DFT results

Calculations on CoFe2Sc3Ge3 (Pnma) with r²SCAN yield a maximum local magnetic moment of 2.77 μ_B, a Js of 0.00 T, an absolute spin polarisation at the Fermi level of 0.00 % and a ferromagnetic stabilization energy relative to the lowest competing magnetic order of -4.1 meV per magnetic atom.
Calculations on Y2BaTe4 (C2/m) with r²SCAN+rVV10 yield a modulus of rigidity of 18 GPa and a Young's modulus of 45 GPa.
Calculations on CoSr4N3 (P-6m2) with r²SCAN (remark: the magnetic order is undecided) yield a maximum local magnetic moment of 0.39 μ_B, a Js of 0.00 T, an absolute spin polarisation at the Fermi level of 15 % and a ferromagnetic stabilization energy relative to the lowest competing magnetic order of 3 meV per magnetic atom.
Calculations on MnCd2O4 (Pbam) with r²SCAN+U yield a K0 of 167 GPa.